crystal & space group & system & theory & remark & result \\
\hline
hexagonal Zr3Ir2PdAl3(10-10) & No. 189 & 12.3 Å film & optB88-vdW & - & DOS within ~0.2 eV of EF 0.698 states/eV per atom \\
trigonal CoTeS & No. 156 & atomically thin sheet, 2 layers & r²SCAN & - & DOS within ~0.2 eV of EF 0.466 states/eV per atom \\
trigonal SrMgAu2Ga2(10-10) & No. 164 & 11.6 Å film & GGA-PBEsol & doubtful & DOS within ~0.2 eV of EF 0.517 states/eV per atom \\
LaScPd2Ga2 & P-3m1 & (10-10) surface, 15.4 Å film & BLYP & - & DOS within ~0.2 eV of EF 0.844 states/eV per atom \\
monoclinic TiCoNi4Al4(010) & No. 8 & 6.1 Å film & r²SCAN & - & DOS within ~0.2 eV of EF 0.642 states/eV per atom \\
tetragonal Fe5AlSi4 & No. 123 & - & GGA-PBEsol & - & DOS within ~0.2 eV of EF 0.356 states/eV per atom \\
tetragonal Y3ZnGa2(110) & No. 123 & 5.0 Å film & GGA-PBEsol & doubtful & DOS within ~0.2 eV of EF 0.994 states/eV per atom \\
tetragonal Co2PdAl3(110) & No. 123 & 7.9 Å film & GAM & - & DOS within ~0.2 eV of EF 0.551 states/eV per atom; near-EF spin polarization -37.34 %; maximum atom-resolved spin moment 1.084 μB \\
monoclinic La2AlSi & No. 11 & - & LDA & - & DOS within ~0.2 eV of EF 0.916 states/eV per atom \\
tetragonal ScRhAu2(100) & No. 139 & 5.8 Å film & GGA-PBEsol & doubtful & DOS within ~0.2 eV of EF 0.802 states/eV per atom \\
tetragonal Sc2TaNbGe2 & No. 115 & - & GGA-PBEsol & - & DOS within ~0.2 eV of EF 0.980 states/eV per atom \\
ScZrBi & - & film, in (001) orientation,, about 8 Å thick (on the ordered crystal's own axes), with Lu for the outermost Sc & GGA-PBEsol & - & DOS within ~0.2 eV of EF 0.798 states/eV per atom \\
cubic HfRhPdSn(110) & No. 216 & 4.6 Å film & v2-sregTM & - & DOS within ~0.2 eV of EF 0.794 states/eV per atom \\
tetragonal Mg2PdSn2 & No. 141 & - & GGA-PBEsol & - & DOS within ~0.2 eV of EF 0.248 states/eV per atom; GH 29.08 GPa; E_VRH 76.64 GPa; c11 112.2 GPa; c12 43.38 GPa; c13 60.45 GPa \\
orthorhombic Ca2AgIn(100) & No. 51 & 10.5 Å film & HSE & doubtful & DOS within ~0.2 eV of EF 0.581 states/eV per atom \\
Ru2Si & Pnma & (010) surface, 8.0 Å film & GGA-PBEsol & - & DOS within ~0.2 eV of EF 0.764 states/eV per atom \\